First-principles data

DFT (PBE) run on ScZrTe6 (Pm) finished: E_f = -0.70 eV/atom